Simulation summary

| Compound | Symmetry | System | Theory | Cell volume per atom [Å3/atom] |
|---|---|---|---|---|
| orthorhombic Ru3Ni | Immm | at a pressure of 1.5 GPa | DFT-PBEsol | 12.7 |
| tetragonal In2GaAs3 | I-4m2 | - | DFT-PBE | 27.7 |
| tetragonal LaLuAl2O6 | P4/mmm | - | PET-OMAD-S+D3(BJ) (machine-learned potential) | 10.2 |
| Hf4Ti3N7 | C2/m | -2% uniaxial strain along [010] | DFT-r2SCAN | 10.7 |
| orthorhombic LuCr2Fe10 | Immm | - | DFT-PBE | 12.4 |
| InB2N3 | C2/m | - | rev-vdW-DF2 | 10.3 |
| Pb2CuZnO4 | P4/mmm | - | MACE-MPA-0 (machine-learned potential) | 16.3 |
| monoclinic Hf2TaC3 | C2/m | - | DFT-PBEsol | 11.8 |
| CuPt-ordered InGaSb2 | R3m | - | DFT (LDA) | 31.0 |
| Na2PbO2 | P212121 | - | SevenNet-l3i5+D3(BJ) (machine-learned potential) | 16.5 |
| monoclinic Sn5SSe2Te2 | Cm | - | DFT-PBEsol | 27.5 |
| tetragonal AgTiCo6C2 | P4/mmm | - | MACE-MPA-0 (machine-learned potential) | 10.7 |